Calculated properties

Within DFT (PBEsol), ZnCdSiGeO₆ [R3, No. 146] is found to have a formation energy of -1.9 eV/atom.
Sn₃HfS₇Se [P3m1, No. 156] was studied in rev-vdW-DF2 (remark: doubtful: it includes the strain energy of another functional's geometry), where its formation energy equals -0.7 eV/atom.
Within DFT (PBEsol), NbHfSr₂O₆ [P4/mmm, No. 123] is found to have a formation energy of -3.2 eV/atom.
TlY₃P₄ [Pm-3m, No. 221] was studied in DFT-LDA, where its formation energy equals -1.1 eV/atom.
Within DFT (PBEsol), Ti₂ZrPb₃O₉ [P4/mmm, No. 123] is found to have a formation energy of -2.4 eV/atom.
antiperovskite CdCNi₃ was studied in DFT (PBE), where its formation energy equals 0.0 eV/atom.
MgGa2As2 [R-3m] was studied in r2SCAN meta-GGA, where its formation energy equals -0.4 eV/atom.
Within DFT (PBEsol), Ge2BiSb3Se8 [Pm] is found to have a formation energy of -0.1 eV/atom.
Within DFT-LDA, TiZrBa₂O₆ [P4/mmm, No. 123] (remark: doubtful: it includes the strain energy of another functional's geometry) is found to have a formation energy of -3.5 eV/atom.
Within rSCAN, HfNiLi₂S₄ [P2/m, No. 10] (remark: doubtful: it includes the strain energy of another functional's geometry) is found to have a formation energy of -1.3 eV/atom.
Within SevenNet-l3i5 (machine-learned potential), CrThSe₃ [Cmcm, No. 63] is found to have a formation energy of -1.2 eV/atom.
Within AM05, Cu₇Ag₂NiPt₂ [Pmm2, No. 25] (remark: doubtful: it includes the strain energy of another functional's geometry) is found to have a formation energy of 0.0 eV/atom.
Within PW91, NiRu [R-3m, No. 166] (remark: doubtful: it includes the strain energy of another functional's geometry) is found to have a formation energy of 0.2 eV/atom.
Sc3Ga2N5 [R-3m] was studied in PET-OMat-S (machine-learned potential), where its formation energy equals -1.2 eV/atom.
Zr₂ScKO₆ [Amm2, No. 38] was studied in DFT (PBEsol), where its formation energy equals -3.1 eV/atom.
Within DFT (PBEsol), MnCdSe₂ [R-3m, No. 166] is found to have a formation energy of -0.4 eV/atom.
Within MACE-MPA-0 (machine-learned potential), TiGeSi₂O₈ [Imm2, No. 44] is found to have a formation energy of -2.6 eV/atom.
NiCoFe₂ [Pmma, No. 51] was studied in SevenNet-l3i5 (machine-learned potential), where its formation energy equals -0.1 eV/atom.
Within r2SCAN meta-GGA, Al₅Rh₄Pt [P4/m, No. 83] (remark: doubtful: it includes the strain energy of another functional's geometry) is found to have a formation energy of -1.1 eV/atom.
Within DFT-LDA, BaIn4Si3 [P4/mmm] (remark: doubtful: it includes the strain energy of another functional's geometry) is found to have a formation energy of 0.0 eV/atom.
Within DFT (PBE), SnNiCuPd [F-43m, No. 216] is found to have a formation energy of -0.1 eV/atom.
AlZnFeCr [P4mm, No. 99] was studied in DFT (PBE), where its formation energy equals 0.0 eV/atom.
ZrNbO4 [P21/m] was studied in DFT (PBEsol), where its formation energy equals -3.0 eV/atom.
CdSbAlS4 [I-4] was studied in DFT (PBEsol), where its formation energy equals -0.5 eV/atom.
Within PBEsol+D3(BJ), AlB₅N₆ [P-62m, No. 189] (remark: doubtful: it includes the strain energy of another functional's geometry) is found to have a formation energy of -1.2 eV/atom.
Within DFT (PBEsol), NiCoRuSi₆ [P3m1, No. 156] is found to have a formation energy of -0.5 eV/atom.
Within PBEsol+D3, LiZn₄PBi₂ [P4/mmm, No. 123] (remark: doubtful: it includes the strain energy of another functional's geometry) is found to have a formation energy of 0.1 eV/atom.
Within DFT (PBE), In₃NiAg₂Au₉ [P3m1, No. 156] is found to have a formation energy of 0.0 eV/atom.
Within DFT (PBE), Mo₂P₃F₃ [Cmmm, No. 65] is found to have a formation energy of -0.8 eV/atom.
Within SevenNet-l3i5 (machine-learned potential), a 2D slab of BiSrSe₂F is found to have a formation energy of -1.8 eV/atom.
Within DFT (PBE), high quartz (silica) is found to have a formation energy of -2.7 eV/atom. As measured, SiO2 (α-quartz) has a formation enthalpy of -910.7 kJ/mol, or -3.146 eV/atom (298 K, assessed for consistency with phase equilibria).
A sheet of HfVS4 was studied in DFT (PBE) (remark: doubtful: it includes the strain energy of another functional's geometry), where its formation energy equals -1.1 eV/atom.